Computed values

Crystal, Symmetry, System, Theory, Density of states within about 0.4 eV of the Fermi level [states/eV per atom]
rhombohedral Pt2Te3, R-3m, "S(Te) (site 1 of 3), 16.7% S doping", MS-PBEl, 0.325